First-principles data

Q: What does r2SCAN on HSE06 geometries give for an O self-interstitial (O_i) in monoclinic hafnium dioxide [P21/c, #14] (charge +1, spin 1/2, about C1 symmetry, nucleus: O with 3 Hf at 2.07 to 2.13 Å and 1 O at 2.20 Å, 2.2 Å from the atom with the most spin) (remark: in a test radical the isotropic part was over 25% off the all-electron value)?
A: The ¹⁷O hyperfine coupling (Axx + Ayy + Azz)/3 is -41.6 MHz and the axial component of the ¹⁷O hyperfine tensor, (A∥ − A_iso)/2 is -35.1 MHz.

Task: estimate the HSE06 result for an O self-interstitial (O_i) in alpha-quartz silicon(IV) oxide (charge -1, spin 1/2, about C1 symmetry, nucleus: O with 2 Si at 1.69 to 1.80 Å, part of the defect, 1.98 Å from the atom with the most spin).
Answer: ¹⁷O hyperfine coupling (Axx + Ayy + Azz)/3 -16.5 MHz, axial component of the ¹⁷O hyperfine tensor, (A∥ − A_iso)/2 -80.7 MHz, Voronoi atomic spin population ρ 0.464 electrons, s-orbital spin population in the atom's PAW sphere 0.006 electrons and local p-channel spin population (PAW-sphere projection) 0.407 electrons

Task: estimate the PBEsol on HSE06 geometries result for an Al vacancy (V_Al) in theta-aluminium oxide [C2/m, #12] (charge 0, spin 3/2, on the Al site with 4 O at a mean 1.77 Å, about C2 symmetry, nucleus: O with 3 Al at 1.80 to 1.93 Å, 3.06 Å from the atom with the most spin, mean of 2 alike) (remark: the ground state is unsure).
Answer: ¹⁷O hyperfine coupling (Axx + Ayy + Azz)/3 -9.54 MHz, axial component of the ¹⁷O hyperfine tensor, (A∥ − A_iso)/2 -22.6 MHz, ¹⁷O quadrupole coupling constant -5.16 MHz and Voronoi atomic spin population ρ 0.427 electrons

Task: estimate the DD-PBE0 on HSE06 geometries result for N incorporated on the O sublattice (N_O) in hafnium zirconate [Pc, #7] (polar orthorhombic phase, Hf and Zr in alternate (001) planes, charge +2, spin 1/2, on the O site with 2 Hf and 1 Zr at a mean 2.11 Å, about C1 symmetry, nucleus: O with 2 Hf at 2.12 to 2.28 Å and 2 Zr at 2.16 to 2.20 Å, 2.52 Å from the atom with the most spin).
Answer: ¹⁷O hyperfine coupling (Axx + Ayy + Azz)/3 -5.28 MHz, axial component of the ¹⁷O hyperfine tensor, (A∥ − A_iso)/2 -2.54 MHz, ¹⁷O quadrupole coupling constant -1.50 MHz and Voronoi atomic spin population ρ 0.013 electrons

Q: What does r2SCAN on HSE06 geometries give for Al incorporated on the Zn sublattice paired with an In vacancy (Al_Zn–V_In) in indium gallium zinc oxide [P2/m, #10] (Ga and Zn ordered in rows, charge -1, spin 1/2, on the In site with 6 O at a mean 2.19 Å, about Cs symmetry, nucleus: O with 1 Zn at 2.02 Å and 2 In at 2.22 to 2.23 Å, with the most spin) (remark: in a test radical the isotropic part was over 25% off the all-electron value)?
A: The ¹⁷O hyperfine coupling (Axx + Ayy + Azz)/3 is -94.6 MHz and the axial component of the ¹⁷O hyperfine tensor, (A∥ − A_iso)/2 is -118 MHz.

Q: What does HSE06 give for Pt incorporated on the Zn sublattice (Pt_Zn) in wurtzite zinc monoxide (charge +2, spin 1, about C3v symmetry, nucleus: O with 1 Pt at 2.03 Å and 3 Zn at 2.05 Å, 2.03 Å from the atom with the most spin) (remark: the ground state is unsure)?
A: The ¹⁷O hyperfine coupling (Axx + Ayy + Azz)/3 is -1.99 MHz, the axial component of the ¹⁷O hyperfine tensor, (A∥ − A_iso)/2 is 1.47 MHz, the ¹⁷O quadrupole coupling constant is -5.93 MHz, the quadrupole asymmetry parameter is 0.00, the Voronoi atomic spin population ρ is 0.015 electrons and the local p-channel spin population (PAW-sphere projection) is 0.010 electrons.